Computed values

Q: What does LAK on r2SCAN geometries give for the metal atom (of those within 4 Å) whose 1s level changes most at interstitial H (charge +1) in amorphous In-Ga oxide (In:Ga = 3:1) (remark: such values missed their lab check, which had only other elements; a learned potential made the glass; some sites include a lasting rearrangement of the glass)?
A: The size of the quadrupole coupling C_Q of ¹¹⁵In (mean over 25 sites where that is In) is 179 MHz, the size of the quadrupole coupling C_Q of ¹¹⁵In (lowest of 25 sites where that is In) is 54 MHz, the size of the quadrupole coupling C_Q of ¹¹⁵In (highest of 25 sites where that is In) is 326 MHz, the scatter (1σ) of the size of the quadrupole coupling C_Q of ¹¹⁵In (over 25 sites where that is In) is 63 MHz, the size of the quadrupole coupling C_Q of ¹¹⁵In (mean over the 8 sites where it's bonded to 5 O) is 170 MHz and the size of the quadrupole coupling C_Q of ¹¹⁵In (mean over the 15 sites where it's bonded to 6 O) is 184 MHz.

Task: estimate the DFT-r2SCAN result for a metal with a share of the trapped electrons at interstitial H (charge -1; with two electrons trapped on metals) in amorphous In-Zn mixed oxide with a molar In-to-Zn ratio of 1:3 (remark: such values missed their lab check, which had only other elements; a learned potential made the glass; most sites may ionize in a larger cell; most sites include a lasting rearrangement of the glass; most sites are probably less stable than at charge +1).
Answer: size of the quadrupole coupling C_Q of ¹¹⁵In (mean over the 3 sites where it's bonded to 5 O) 137 MHz

Q: What does HSE06 on r2SCAN geometries give for a metal with a share of the trapped electrons at an O vacancy (charge 0) in amorphous In-Zn mixed oxide with a molar In-to-Zn ratio of 5:1 (remark: such values missed their lab check, which had only other elements; a learned potential made the glass; most sites may ionize in a larger cell; some sites aren't minima in HSE06; some sites include a lasting rearrangement of the glass)?
A: The size of the quadrupole coupling C_Q of ¹¹⁵In (mean over the 7 sites where it's bonded to 5 O) is 235 MHz.

Q: What does LAK on r2SCAN geometries give for the nearest metal to an H on metal at an O vacancy holding one H (charge +1) in amorphous In-Ga-Zn oxide (In:Ga:Zn = 2:1:1) (remark: such values missed their lab check, which had only other elements; a learned potential made the glass; some sites include a lasting rearrangement of the glass)?
A: The size of the quadrupole coupling C_Q of ¹¹⁵In (mean over 9 sites where that is In) is 244 MHz, the size of the quadrupole coupling C_Q of ¹¹⁵In (lowest of 9 sites where that is In) is 110 MHz, the size of the quadrupole coupling C_Q of ¹¹⁵In (highest of 9 sites where that is In) is 398 MHz, the scatter (1σ) of the size of the quadrupole coupling C_Q of ¹¹⁵In (over 9 sites where that is In) is 111 MHz, the size of the quadrupole coupling C_Q of ¹¹⁵In (mean over the 6 sites where it's bonded to 4 O and 1 H) is 277 MHz and the size of the quadrupole coupling C_Q of ¹¹⁵In (mean over the 3 sites where it's bonded to 5 O and 1 H) is 180 MHz.

Task: estimate the HSE06 on r2SCAN geometries result for the nearest metal to an H on metal at an O vacancy holding two H (charge 0) in InGaZnO4 in a low-density amorphous state at 4.75 g/cm³ (remark: such values missed their lab check, which had only other elements; a learned potential made the glass; some sites include a lasting rearrangement of the glass).
Answer: size of the quadrupole coupling C_Q of ¹¹⁵In (mean over 6 sites where that is In) 295 MHz, size of the quadrupole coupling C_Q of ¹¹⁵In (lowest of 6 sites where that is In) 96 MHz, size of the quadrupole coupling C_Q of ¹¹⁵In (highest of 6 sites where that is In) 499 MHz and scatter (1σ) of the size of the quadrupole coupling C_Q of ¹¹⁵In (over 6 sites where that is In) 162 MHz

Q: What does LAK on r2SCAN geometries give for the nearest metal to an H on metal at an O vacancy holding one H (charge -1; with two electrons trapped on metals) in amorphous In-Ga-Zn oxide (In:Ga:Zn = 3:1:2) (remark: such values missed their lab check, which had only other elements; a learned potential made the glass; most sites may ionize in a larger cell; some sites aren't minima in HSE06; some sites include a lasting rearrangement of the glass; most sites are probably less stable than at charge +1)?
A: The size of the quadrupole coupling C_Q of ¹¹⁵In (mean over 7 sites where that is In) is 233 MHz, the size of the quadrupole coupling C_Q of ¹¹⁵In (lowest of 7 sites where that is In) is 133 MHz, the size of the quadrupole coupling C_Q of ¹¹⁵In (highest of 7 sites where that is In) is 351 MHz, the scatter (1σ) of the size of the quadrupole coupling C_Q of ¹¹⁵In (over 7 sites where that is In) is 79 MHz, the size of the quadrupole coupling C_Q of ¹¹⁵In (mean over the 4 sites where it's bonded to 4 O and 1 H) is 228 MHz and the size of the quadrupole coupling C_Q of ¹¹⁵In (mean over the 3 sites where it's bonded to 5 O and 1 H) is 240 MHz.